Simulation summary

Compound, Symmetry, Theory, Result
Sc3NbN4, "Pm-3m, #221", PET-OMAD-S (machine-learned potential), G_H 176.0 GPa; Young's modulus (Voigt–Reuss–Hill average) 420.5 GPa; single-crystal elastic constant C11 499.8 GPa; single-crystal elastic constant C12 94.50 GPa; single-crystal elastic constant C44 160.1 GPa
ordered Ga0.5In0.5N, "P4/nmm, #129", DFT-PBE, mass density 7.634 g/cm^3; mean NN distance 2.117 angstrom; cell length a 3.215 angstrom; cell length c 8.947 angstrom; average distance from the Ga site to its 6 nearest neighbors 2.216 angstrom
NiAgSi4, P4/mmm, SevenNet-0 (machine-learned potential), single-crystal elastic constant C11 90.35 GPa; single-crystal elastic constant C12 49.00 GPa; single-crystal elastic constant C13 51.92 GPa; single-crystal elastic constant C33 83.00 GPa; single-crystal elastic constant C44 -41.77 GPa
Ru3Ir, "Pmm2, #25", r2SCAN+rVV10, formation enthalpy -0.05 eV/atom